formula	case	theory	remark	result
the aqueous cleavage of the Si-N bond of SiF3-N(SiH3)2 (a cluster model of silicon nitride) by HF2⁻	3 further explicit waters, etchant at 1 mol/L, associative path	PBE0-D3(BJ)/SMD//B3LYP-D4	this method missed its lab check; ωB97M-V's Si-N barriers are far below those from measured etch rates	Gibbs energy barrier at 25 °C (largest rise from the reactants or any minimum reached first) 35.6 kJ/mol; log10 of the Eyring rate per bond in s⁻¹ (25 °C, 1 mol/L of etchant) 6.6
reaction of aqueous HF with SiH(GeH<sub>3</sub>)<sub>2</sub>-H (a cluster model of SiGe) that breaks the Si-H bond	explicit solvation by 3 further H2O, 1 mol dm⁻³ etchant, by an associative mechanism	ωB97M-V/SMD//B3LYP-D4	this method missed its lab check	Gibbs energy barrier at 25 °C (largest rise from the reactants or any minimum reached first) 86.8 kJ/mol; log10 of the Eyring rate per bond in s⁻¹ (25 °C, 1 mol/L of etchant) -2.4; log10 of the second-order Eyring rate constant per bond in L mol⁻¹ s⁻¹ (25 °C, dilute limit) -2.4
aqueous cleavage of the Ge-Si bond of GeH-Si at a corner of a ten-atom cage cut from silicon and capped with H, as on a (111) face, with Si elsewhere (a cluster model of SiGe) by F⁻	3 additional explicit water molecules, 1 M etchant, direct pathway without an adduct, not the lowest path found	LC-ωPBE-D3(BJ)/SMD//B3LYP-D4	this method missed its lab check; rough, as a constrained structure stands in for a saddle; ωB97M-V's barriers for Ge and SiGe are far above those from measured etch rates	Gibbs energy barrier at 25 °C (largest rise from the reactants or any minimum reached first) 191.4 kJ/mol
aqueous cleavage of the Hf-O bond of Hf(OH)3-OZr(OH)3 (a cluster model of doped or mixed HfO2) by HF with H3O⁺	reactants plus 3 explicit H2O, preformed etchant complex conc. 1 M, incoming group attaches to the metal first	ωB97M-V/SMD//B3LYP-D4	this method missed its lab check; another path, with a much lower barrier, may be taken instead; the metal has fewer neighbors than in many solids, so may react far more easily than its film; the metal may hold too few waters; ωB97M-V's barriers on metals are below measured ones; forms with a further bridge, which can be much lower, were left out	Gibbs energy barrier at 25 °C (largest rise from the reactants or any minimum reached first) 70.4 kJ/mol; log10 of the Eyring rate per bond in s⁻¹ (25 °C, 1 mol/L of preassociated etchant) 0.5
breaking of the silicon-silicon bond in Si(SiH<sub>3</sub>)F<sub>2</sub>-SiH<sub>3</sub> (a molecular model of silicon) by HF under aqueous conditions	no further explicit waters, etchant at 1 mol/L, direct path with no adduct	r2SCAN-D4/SMD//B3LYP-D4	this method missed its lab check	Gibbs energy barrier at 25 °C (largest rise from the reactants or any minimum reached first) 144.2 kJ/mol; log10 of the Eyring rate per bond in s⁻¹ (25 °C, 1 mol/L of etchant) -12.5
Si–O bond cleavage in Si(OSiH<sub>3</sub>)<sub>2</sub>(OCH<sub>3</sub>)-OSiH<sub>3</sub> (a cluster model of SiO<sub>2</sub>) by OH⁻ in aqueous solution	explicit solvation by 3 further H2O, 1 mol dm⁻³ etchant, by an associative mechanism	ωB97M-V/C-PCM//B3LYP-D4	this method missed its lab check	Gibbs energy barrier at 25 °C (largest rise from the reactants or any minimum reached first) 51.2 kJ/mol; log10 of the Eyring rate per bond in s⁻¹ (25 °C, 1 mol/L of etchant) 3.8
HF-mediated Si–O bond breaking with H<sub>3</sub>O⁺ participation in the oxidized-SiGe model compound Si(OH)<sub>3</sub>-OGe(OH)<sub>3</sub> in water	associative mechanism, not the lowest pathway located, 3 additional explicit waters, preformed etchant complex at 1 mol/L	ωB97M-V/SMD//B3LYP-D4	this method missed its lab check	Gibbs energy barrier at 25 °C (largest rise from the reactants or any minimum reached first) 58.4 kJ/mol
attack of aqueous HF<sub>2</sub>⁻ on the SiGe cluster model SiH(GeH<sub>3</sub>)<sub>2</sub>-SiH<sub>3</sub> with cleavage of the Si–Si bond	associative pathway, second alternative to the lowest one located, 3 additional explicit waters, etchant concentration 1 mol/L	ωB97M-V/SMD//B3LYP-D4	this method missed its lab check	Gibbs energy barrier at 25 °C (largest rise from the reactants or any minimum reached first) 121.1 kJ/mol
aqueous reaction Si(OH)<sub>3</sub>-NHSiH<sub>3</sub> + HF + H<sub>3</sub>O⁺ (Si–N cleavage, silicon nitride cluster model)	3 additional explicit water molecules, 1 M preassociated etchant, associative pathway	ωB97M-V/SMD//B3LYP-D4	this method missed its lab check; ωB97M-V's Si-N barriers are far below those from measured etch rates	Gibbs energy barrier at 25 °C (largest rise from the reactants or any minimum reached first) 27.5 kJ/mol; log10 of the Eyring rate per bond in s⁻¹ (25 °C, 1 mol/L of preassociated etchant) 8.0
hydrolytic Si–N scission by the acid H<sub>3</sub>O⁺(aq) in a Si(NH<sub>2</sub>)<sub>2</sub>F-NHSiH<sub>3</sub> cluster representing silicon nitride	explicit solvation by 4 further H2O, 1 mol dm⁻³ etchant, by an associative mechanism	ωB97M-V/C-PCM//B3LYP-D4	this method missed its lab check; probably overstates the barrier, as another protonated group would leave first; ωB97M-V's Si-N barriers are far below those from measured etch rates	Gibbs energy barrier at 25 °C (largest rise from the reactants or any minimum reached first) 27.0 kJ/mol; log10 of the Eyring rate per bond in s⁻¹ (25 °C, 1 mol/L of etchant) 8.1
aqueous cleavage of the Si-O bond of Si(OH)-O at a corner of the cage Si4O6, whose other corners bear H (a cluster model of SiO2) by HF with H3O⁺	3 additional explicit water molecules, 1 M preassociated etchant, associative pathway	r2SCAN-D4/SMD//B3LYP-D4	this method missed its lab check	Gibbs energy barrier at 25 °C (largest rise from the reactants or any minimum reached first) 44.4 kJ/mol; log10 of the Eyring rate per bond in s⁻¹ (25 °C, 1 mol/L of preassociated etchant) 5.0
the aqueous cleavage of the Si-O bond of Si(OH)F2-OSiH3 (a cluster model of SiO2) by OH⁻	3 further explicit waters, etchant at 1 mol/L, an alternative to the lowest path found, associative path	DLPNO-CCSD(T)/CBS//B3LYP-D4 plus ωB97M-V/SMD solvation	this method missed its lab check	Gibbs energy barrier at 25 °C (largest rise from the reactants or any minimum reached first) 67.9 kJ/mol
the aqueous cleavage of the Si-C bond of Si(OH)2F-CH2SiH3 (a cluster model of SiC or SiCO) by water	3 further explicit waters, in pure water, associative path	ωB97M-V/C-PCM//B3LYP-D4	this method missed its lab check	Gibbs energy barrier at 25 °C (largest rise from the reactants or any minimum reached first) 176.5 kJ/mol; log10 of the Eyring rate per bond in s⁻¹ (25 °C, in pure water) -18.1
the aqueous cleavage of the Ge-Ge bond of Ge(GeH3)(OH)2-GeH3 (a cluster model of germanium) by H3PO4	3 further explicit waters, etchant at 1 mol/L, associative path	LC-ωPBE-D3(BJ)/SMD//B3LYP-D4	this method missed its lab check; ωB97M-V's barriers for Ge and SiGe are far above those from measured etch rates	Gibbs energy barrier at 25 °C (largest rise from the reactants or any minimum reached first) 156.0 kJ/mol; log10 of the Eyring rate per bond in s⁻¹ (25 °C, 1 mol/L of etchant) -14.5
P-O bond-breaking step in PSG wet etching by aqueous OH⁻ (cluster model PO(OH)<sub>2</sub>-OPO(OH)<sub>2</sub>)	3 more waters included explicitly, 1 mol dm⁻³ etchant, proceeds dissociatively	PBE0-D3(BJ)/SMD//B3LYP-D4	this method missed its lab check	Gibbs energy barrier at 25 °C (largest rise from the reactants or any minimum reached first) 116.8 kJ/mol; log10 of the Eyring rate per bond in s⁻¹ (25 °C, 1 mol/L of etchant) -7.7
aqueous cleavage of the P-O bond of [PH(O)2-OCH2CH3]⁻ by OH⁻	explicit solvation by 3 further H2O, 1 mol dm⁻³ etchant, by an associative mechanism	PBE0-D3(BJ)/SMD//B3LYP-D4	this method missed its lab check; continuum solvation is poor at so high a charge	Gibbs energy barrier at 25 °C (largest rise from the reactants or any minimum reached first) 121.4 kJ/mol; log10 of the Eyring rate per bond in s⁻¹ (25 °C, 1 mol/L of etchant) -8.5
aqueous oxidation of the Si-Si bond of Si(OH)3-SiH2BH3⁻ (a cluster model of boron-doped silicon) by H2O2	stepwise oxidative pathway, 1 M etchant, 3 added explicit waters	ωB97M-V/C-PCM//B3LYP-D4	this method missed its lab check; a lower path may exist	Gibbs energy barrier at 25 °C (largest rise from the reactants or any minimum reached first) 130.4 kJ/mol; log10 of the Eyring rate per bond in s⁻¹ (25 °C, 1 mol/L of etchant) -10.1
splitting of the germanium–oxygen bond in Ge(OH)<sub>3</sub>-OH by the joint action of HF and the H<sub>3</sub>O⁺ cation in water	3 additional explicit water molecules, 1 M preassociated etchant, associative pathway	ωB97M-V/SMD//B3LYP-D4	this method missed its lab check	Gibbs energy barrier at 25 °C (largest rise from the reactants or any minimum reached first) 36.4 kJ/mol; log10 of the Eyring rate per bond in s⁻¹ (25 °C, 1 mol/L of preassociated etchant) 6.4
Ge–Si bond cleavage in Ge(SiH<sub>3</sub>)(OH)<sub>2</sub>-SiH<sub>3</sub> (a cluster model of SiGe) by F⁻ in aqueous solution	no further explicit waters, etchant at 1 mol/L, associative path	PBE0-D3(BJ)/SMD//B3LYP-D4	this method missed its lab check; with so few waters the separated reactants lie too high, so the etchant seems too reactive; ωB97M-V's barriers for Ge and SiGe are far above those from measured etch rates	Gibbs energy barrier at 25 °C (largest rise from the reactants or any minimum reached first) 73.7 kJ/mol; log10 of the Eyring rate per bond in s⁻¹ (25 °C, 1 mol/L of etchant) -0.1
In–O bond cleavage in InF<sub>2</sub>(H<sub>2</sub>O)-OIn(OH)<sub>2</sub>(H<sub>2</sub>O) (a cluster model of In<sub>2</sub>O<sub>3</sub>) by HF<sub>2</sub>⁻ in aqueous solution	3 additional explicit waters, etchant concentration 1 mol L⁻¹, via initial coordination of the entering ligand to the metal, not the lowest route located	ωB97M-V/SMD//B3LYP-D4	this method missed its lab check; the metal has fewer neighbors than in many solids, so may react far more easily than its film; the metal may hold too few waters; ωB97M-V's barriers on metals are below measured ones; forms with a further bridge, which can be much lower, were left out	Gibbs energy barrier at 25 °C (largest rise from the reactants or any minimum reached first) 54.7 kJ/mol
aqueous Ge–Ge bond scission in the Ge model cluster Ge(OH)<sub>3</sub>–GeH<sub>3</sub> by HF	with 3 extra explicit water molecules and 1 M etchant, via an associative route other than the lowest route identified	PBE0-D3(BJ)/SMD//B3LYP-D4	this method missed its lab check; ωB97M-V's barriers for Ge and SiGe are far above those from measured etch rates	Gibbs energy barrier at 25 °C (largest rise from the reactants or any minimum reached first) 159.3 kJ/mol
wet-etch step in which aqueous OH⁻ breaks the Si-O bond of Si(OH)<sub>2</sub>-O in a Si(OH)<sub>2</sub>O(SiH<sub>2</sub>O) ring model of strained SiO<sub>2</sub>	with 3 extra explicit water molecules and 1 M etchant, via an associative route other than the lowest route identified	PBE0-D3(BJ)/SMD//B3LYP-D4	this method missed its lab check	Gibbs energy barrier at 25 °C (largest rise from the reactants or any minimum reached first) 43.8 kJ/mol
aqueous-phase Ge–Ge cleavage reaction of GeH<sub>2</sub>(OH)-GeH<sub>3</sub> (a cluster model for Ge) with F⁻	explicit solvation by 3 further H2O, 1 mol dm⁻³ etchant, by an associative mechanism	ωB97M-V/SMD//B3LYP-D4	this method missed its lab check; ωB97M-V's barriers for Ge and SiGe are far above those from measured etch rates	Gibbs energy barrier at 25 °C (largest rise from the reactants or any minimum reached first) 126.7 kJ/mol; log10 of the Eyring rate per bond in s⁻¹ (25 °C, 1 mol/L of etchant) -9.4; log10 of the second-order Eyring rate constant per bond in L mol⁻¹ s⁻¹ (25 °C, dilute limit) -9.4
NH<sub>3</sub>-assisted hydrolysis of the Si–O bond in the SiO<sub>2</sub> cluster model Si(OH)<sub>3</sub>-OSi(OH)<sub>3</sub> in aqueous solution	explicit solvation by 3 further H2O, 1 mol dm⁻³ etchant, by an associative mechanism	PBE0-D3(BJ)/SMD//B3LYP-D4	this method missed its lab check	Gibbs energy barrier at 25 °C (largest rise from the reactants or any minimum reached first) 61.0 kJ/mol; log10 of the Eyring rate per bond in s⁻¹ (25 °C, 1 mol/L of etchant) 2.1
the aqueous oxidation of the Si-Si bond of SiH3-SiH3 (a cluster model of silicon) by H2O2 with HCl	3 further explicit waters, etchant at 1 mol/L, its parts already together, one-step oxidation	DLPNO-CCSD(T)/CBS//B3LYP-D4 plus ωB97M-V/SMD solvation	this method missed its lab check	Gibbs energy barrier at 25 °C (largest rise from the reactants or any minimum reached first) 134.0 kJ/mol; log10 of the Eyring rate per bond in s⁻¹ (25 °C, 1 mol/L of preassociated etchant) -10.7
aqueous-phase hydrolysis of the Si-Ge linkage by H<sub>3</sub>O⁺ in the Si(GeH<sub>3</sub>)(OH)<sub>2</sub>-GeH<sub>3</sub> cluster representing SiGe	direct reaction in 1 M etchant without forming an adduct, 3 extra explicit solvent waters	PBE0-D3(BJ)/SMD//B3LYP-D4	this method missed its lab check; probably too high, as the hydronium must stay beside the bond; ωB97M-V's barriers for Ge and SiGe are far above those from measured etch rates	Gibbs energy barrier at 25 °C (largest rise from the reactants or any minimum reached first) 122.0 kJ/mol; log10 of the Eyring rate per bond in s⁻¹ (25 °C, 1 mol/L of etchant) -8.6
aqueous cleavage of the Si-O bond of SiF2-O in the ring SiF2O(SiH2O)3 (a cluster model of SiO2) by HF	with 3 extra explicit water molecules and 1 M etchant, via an associative route other than the lowest route identified	ωB97M-V/C-PCM//B3LYP-D4	this method missed its lab check	Gibbs energy barrier at 25 °C (largest rise from the reactants or any minimum reached first) 49.2 kJ/mol
the aqueous cleavage of the Si-O bond of Si(OSiH3)(OH)2-OSiH3 (a cluster model of SiO2) by HF2⁻ with NH4⁺	3 further explicit waters, etchant at 1 mol/L, its parts already together, associative path	PBE0-D3(BJ)/SMD//B3LYP-D4	this method missed its lab check	Gibbs energy barrier at 25 °C (largest rise from the reactants or any minimum reached first) 57.5 kJ/mol; log10 of the Eyring rate per bond in s⁻¹ (25 °C, 1 mol/L of preassociated etchant) 2.7
Si-H cleavage by HF<sub>2</sub>⁻(aq) in SiH(SiH<sub>3</sub>)<sub>2</sub>-H (cluster model for Si)	explicit solvation by 3 further H2O, 1 mol dm⁻³ etchant, by an associative mechanism	ωB97M-V/C-PCM//B3LYP-D4	this method missed its lab check	Gibbs energy barrier at 25 °C (largest rise from the reactants or any minimum reached first) 80.8 kJ/mol; log10 of the Eyring rate per bond in s⁻¹ (25 °C, 1 mol/L of etchant) -1.4
scission of the Si-N bond of Si(NH<sub>2</sub>)<sub>2</sub>F-NH<sub>2</sub> (a Si3N4 model cluster) by HF<sub>2</sub>⁻ in aqueous solution	explicit solvation by 3 further H2O, 1 mol dm⁻³ etchant, by an associative mechanism	PBE0-D3(BJ)/SMD//B3LYP-D4	this method missed its lab check; ωB97M-V's Si-N barriers are far below those from measured etch rates	Gibbs energy barrier at 25 °C (largest rise from the reactants or any minimum reached first) 41.8 kJ/mol; log10 of the Eyring rate per bond in s⁻¹ (25 °C, 1 mol/L of etchant) 5.5
aqueous cleavage of the Si-O bond of SiH2(SiH3)-OH (a cluster model of silicon) by F⁻	explicit solvation by 3 further H2O, 1 mol dm⁻³ etchant, by an associative mechanism	LC-ωPBE-D3(BJ)/SMD//B3LYP-D4	this method missed its lab check; rough, as its top isn't a saddle	Gibbs energy barrier at 25 °C (largest rise from the reactants or any minimum reached first) 86.9 kJ/mol; log10 of the Eyring rate per bond in s⁻¹ (25 °C, 1 mol/L of etchant) -2.4
aqueous reaction Si(NHSiH<sub>3</sub>)(OH)<sub>2</sub>-NHSiH<sub>3</sub> + HF + H<sub>3</sub>O⁺ (Si–N cleavage, silicon nitride cluster model)	3 additional explicit water molecules, 1 M preassociated etchant, associative pathway	LC-ωPBE-D3(BJ)/SMD//B3LYP-D4	this method missed its lab check; rough, as its top isn't a saddle; ωB97M-V's Si-N barriers are far below those from measured etch rates	Gibbs energy barrier at 25 °C (largest rise from the reactants or any minimum reached first) 41.3 kJ/mol; log10 of the Eyring rate per bond in s⁻¹ (25 °C, 1 mol/L of preassociated etchant) 5.6